DFT results

We ran r2SCAN+U on Na2ScMoO4 (space group P2/m) and found that its electrons per atom (filled shells, Sc 3d) is 1.2, its band centre from the valence band top (filled shells, Sc 3d) is -3.77 eV, its electrons per atom (filled shells, Mo 4d) is 4.1, its band centre from the valence band top (filled shells, Mo 4d) is -2.69 eV, its electrons per atom (filled shells, O 2p) is 5.1 and its band centre from the valence band top (filled shells, O 2p) is -3.35 eV.
We ran DFT (r2SCAN) on LuFe4Ge2 (space group Pnnm) and found that its electrons per atom (filled shells, Ge 4s) is 1.4, its band centre from the Fermi level (filled shells, Ge 4s) is -9.54 eV, its electrons per atom (filled shells, Ge 4p) is 3.3 and its band centre from the Fermi level (filled shells, Ge 4p) is -3.64 eV.
When Cs2AtBr7 (space group I4/mmm) is calculated with r2SCAN+rVV10, the electrons per atom (filled shells, Cs 5p) is 6.0, the band centre from the valence band top (filled shells, Cs 5p) is -8.01 eV, the electrons per atom (filled shells, At 6p) is 4.0, the electrons per atom (filled shells, Br 4p) is 5.3 and the band centre from the valence band top (filled shells, Br 4p) is -2.20 eV.
We ran DFT (r2SCAN) on calcium tellurate (CaTeO4) (space group P2_1/c) and found that its electrons per atom (filled shells, Te 5s) is 0.7, its band centre from the valence band top (filled shells, Te 5s) is -9.53 eV, its electrons per atom (filled shells, Te 5p) is 1.3, its band centre from the valence band top (filled shells, Te 5p) is -5.47 eV, its electrons per atom (filled shells, O 2p) is 5.1 and its band centre from the valence band top (filled shells, O 2p) is -2.29 eV.